Computed values

Q: What does r2SCAN+rVV10 give for Co 4-atom cluster supported on TiN(111) with a complete O layer occupying the next layer of N sites (lowest form found, unreacted with the surface) (remark: this method missed its lab check; rests on an intact structure that is metastable against reacting with the surface; an idealized termination)?
A: The dissociation energy for loss of one atom as an isolated adatom is 0.67 eV.

Q: What does r2SCAN+rVV10 give for Ti_4 on single-layer WSe$_{2}$ (lowest form found, unreacted with the surface) (remark: this method missed its lab check; rests on an intact structure that is metastable against reacting with the surface)?
A: The dissociation energy for loss of one atom as an isolated adatom is 1.51 eV.

Task: estimate the rev-vdW-DF2 result for Ti_4 cluster on the bare buckled-dimer Si(100) surface in its p(2×2) cell (lowest form found, unreacted with the surface) (remark: the same calculation in r2SCAN+rVV10 missed its lab check; may include a change of the surface itself; an atom lies within the surface; a much lower form may have been missed; rests on an intact structure that is metastable against reacting with the surface; the flat form isn't level).
Answer: dissociation energy for loss of one atom as an isolated adatom 0.50 eV and energy required to break up into separate 2- and 2-atom clusters on the surface 1.91 eV

Q: What does r2SCAN+rVV10 give for a 3-atom W cluster on α-cristobalite SiO2(101) with 4.9 single silanols per nm² (lowest form found, unreacted with the surface) (remark: this method missed its lab check; may include a change of the surface itself; rests on an intact structure that is metastable against reacting with the surface)?
A: The dissociation energy for loss of one atom as an isolated adatom is 4.60 eV.

Task: estimate the DFT (PBEsol) result for Mo_3/β-Si$_{3}$N$_{4}$(0001) (bare surface) (lowest form found, unreacted with the surface) (remark: the same calculation in r2SCAN+rVV10 missed its lab check; an atom lies within the surface; the surface is metastable, as it has a lower form).
Answer: dissociation energy for loss of one atom as an isolated adatom -0.43 eV

Task: estimate the DFT (PBEsol) result for bismuth cluster containing 5 atoms, supported on ruthenium(0001) (lowest form found, unreacted with the surface) (remark: the same calculation in r2SCAN+rVV10 missed its lab check; a larger cell may hold a lower, longer shape).
Answer: dissociation energy for loss of one atom as an isolated adatom -0.05 eV